Relaxed structures from a DFT study of a free-standing 1.12 nm thick (110) film of W (Im-3m); 5 atomic layers, with 7 F atoms/nm² adsorbed in an ordered layer on the top face

They can include metastable forms, forms that only their symmetry keeps from distorting, and reference structures, such as a clean host or a free molecule. Many lattices were held, and may come from another functional.

A film (1 F and 10 W atoms), relaxed in PBEsol:
11
Lattice="1.8318 2.5906 0 -3.6637 2.5906 0 0 0 24" pbc="T T F"
W -3.601 2.611 7.577
W -0.853 2.618 7.577
W -1.767 1.319 9.718
W -2.687 3.91 9.718
W -3.599 2.616 11.946
W -0.855 2.613 11.946
W -1.773 1.312 14.175
W -2.681 3.916 14.175
W -3.491 2.609 16.329
W -0.964 2.619 16.329
F -0.395 1.319 17.913

A film (1 F and 10 W atoms), relaxed in r2SCAN:
11
Lattice="1.8318 2.5906 0 -3.6637 2.5906 0 0 0 24" pbc="T T F"
W -3.601 2.612 7.53
W -0.854 2.616 7.53
W -1.769 1.318 9.691
W -2.686 3.91 9.691
W -3.599 2.617 11.942
W -0.856 2.612 11.942
W -1.774 1.31 14.193
W -2.681 3.919 14.193
W -3.481 2.608 16.369
W -0.974 2.62 16.369
F -0.395 1.319 17.955

A film (1 F and 10 W atoms), relaxed in PBEsol:
11
Lattice="1.8318 2.5906 0 -3.6637 2.5906 0 0 0 24" pbc="T T F"
W -3.653 2.597 7.598
W -0.905 2.597 7.591
W -1.821 1.301 9.746
W -2.737 3.892 9.741
W -3.653 2.597 11.982
W -0.905 2.597 11.956
W -1.821 1.301 14.21
W -2.737 3.892 14.161
W -0.905 2.597 16.272
W -3.653 2.597 16.485
F -3.653 2.597 18.38

A film (1 F and 10 W atoms), relaxed in r2SCAN:
11
Lattice="1.8318 2.5906 0 -3.6637 2.5906 0 0 0 24" pbc="T T F"
W -3.653 2.597 7.547
W -0.905 2.597 7.542
W -1.821 1.301 9.718
W -2.737 3.892 9.708
W -0.905 2.597 11.948
W -3.653 2.597 11.978
W -1.821 1.301 14.225
W -2.737 3.892 14.176
W -0.905 2.597 16.307
W -3.653 2.597 16.536
F -3.653 2.597 18.435
